formula, symmetry, theory, result, expt.
orthorhombic barium vanadium sulfide, "Cmc2₁, orthorhombic", GGA-PBE, mass density 4.24 g/cm3; energy above the lowest-energy combination of other phases -15 meV per atom; energy of cohesion 4.69 eV/atom; DOS at EF 0.52 per eV per atom, "BaVS3 (hexagonal, P63/mmc): density 4.28 g/cm³ (X-ray diffraction)"
AuBaGa₃, "I4mm, tetragonal", r2SCAN meta-GGA, mass density 7.98 g/cm3; energy of cohesion 3.38 eV/atom; DOS at EF 0.40 per eV per atom, -
BaNaPb₆, "P4/mmm, tetragonal", r²SCAN+rVV10, mass density 9.50 g/cm3; energy above the lowest-energy combination of other phases 28 meV per atom; energy of cohesion 3.05 eV/atom; DOS at EF 0.50 per eV per atom, -
Y₂(OH)₂F₄·3H₂O, "C2/m, monoclinic", r²SCAN+rVV10, mass density 3.27 g/cm3; energy above the lowest-energy combination of other phases 29 meV per atom; energy of cohesion 4.66 eV/atom, -